DFT results

Crystal, Space group, System, Functional, Result
Ag5Cu3, I4mm, "ε_[100] = -3%, uniaxial", DFT (PBEsol), "density of states within about 0.2 eV of the Fermi level 0.255 states/eV per atom; energy relative to the unstrained cell 3.171 meV/atom; uniaxial stress, positive in tension -2.162 GPa"
Cu2LaNi2Sc, P-3m1, -, OFR2, density of states within about 0.2 eV of the Fermi level 0.639 states/eV per atom
Al2CrNi, P4/mmm, -, PBEsol+SOC, "density of states within about 0.2 eV of the Fermi level 0.570 states/eV per atom; largest spin moment on one atom 2.058 μB; largest orbital moment on one atom, in size 0.002 μB"
BaIn6Si2, P4/mmm, -, r²SCAN+SOC, density of states within about 0.2 eV of the Fermi level 0.462 states/eV per atom